At the r²SCAN level, the (10-11) surface of HfNi6Ge6 in P6/mmm (11.4 Å film) shows a density of states within about 0.2 eV of the Fermi energy of 0.686 states/eV per atom.

According to GGA-PBEsol, the (10-10) surface of CaBi in P63/mmc (12.6 Å film) (remark: doubtful) has a density of states within about 0.2 eV of the Fermi energy of 0.338 states/eV per atom.

At the OFR2 level, a (100) slab of Pd4AuSn intermetallic in C2/m, No. 12 (slab thickness = 16.7 Å) shows a density of states within about 0.2 eV of the Fermi energy of 0.480 states/eV per atom.

According to HSE, a (001) slab of palladium arsenide Pd4As in P-42_1c, No. 114 (slab thickness = 11.3 Å) has a density of states within about 0.2 eV of the Fermi energy of 0.415 states/eV per atom.

At the PBEsol+SOC level, a (110) slab of Co4Ni intermetallic in I4/m, No. 87 (slab thickness = 3.9 Å) shows a density of states within about 0.2 eV of the Fermi energy of 1.261 states/eV per atom, a maximum atom-resolved spin moment of 1.914 μB and a magnitude of the largest atomic orbital magnetic moment of 0.100 μB.

At the mBEEF level, a nanosheet of molybdenum vanadium telluride MoVTe4 in Cm, No. 8 (2L) shows a density of states within about 0.2 eV of the Fermi energy of 0.488 states/eV per atom.

According to HSE, Zr2PdAl2 in P4/mbm has a density of states within about 0.2 eV of the Fermi energy of 0.271 states/eV per atom.

According to GGA-PBEsol, the (100) surface of Sc4CNO2 in I4/mmm (6.7 Å film) has a density of states within about 0.2 eV of the Fermi energy of 0.204 states/eV per atom.

According to OFR2, La4RuIr intermetallic in Cmmm, No. 65 has a density of states within about 0.2 eV of the Fermi energy of 0.671 states/eV per atom.

At the HSE level, the (001) surface of NiNbO4 in C2/m (18.4 Å film) shows a density of states within about 0.2 eV of the Fermi energy of 0.052 states/eV per atom, a spin polarisation in the vicinity of the Fermi level of 100 % and a maximum atom-resolved spin moment of 1.332 μB.

At the HISS level, the (110) surface of Ta5Fe in P4/mmm (4.5 Å film) (remark: doubtful) shows a density of states within about 0.2 eV of the Fermi energy of 0.650 states/eV per atom.

At the HSEsol level, TiHf2NbC4 in R3m shows a density of states within about 0.2 eV of the Fermi energy of 0.188 states/eV per atom.

According to HSE, a (11-20) slab of Ca2NiCu intermetallic in R3m, No. 160 (slab thickness = 6.1 Å) has a density of states within about 0.2 eV of the Fermi energy of 0.481 states/eV per atom.

According to r²SCAN, SrIrIn2 intermetallic in Cmcm, No. 63 has a density of states within about 0.2 eV of the Fermi energy of 0.477 states/eV per atom.

At the GGA-PBEsol level, the (11-20) surface of ZrTiAs2 in P63mc (9.2 Å film) shows a density of states within about 0.2 eV of the Fermi energy of 0.661 states/eV per atom.

According to HSEsol, RuNi8 intermetallic in I4/mmm, No. 139 has a density of states within about 0.2 eV of the Fermi energy of 0.313 states/eV per atom, a spin polarisation in the vicinity of the Fermi level of -28.76 % and a maximum atom-resolved spin moment of 1.927 μB.